Simulation summary

Calculations on monoclinic CaMnF5 (C2/c) with r²SCAN+U yield a relative volume change on filling with lithium of 1.6 %, a V_avg for Li intercalation of 3.51 V, an average binding energy of interstitial Li of 3.51 eV atom⁻¹, a number of Li atoms inserted per formula unit of 0.5 and a ΔE vs. competing phases (Li-filled host) of 53 meV atom⁻¹.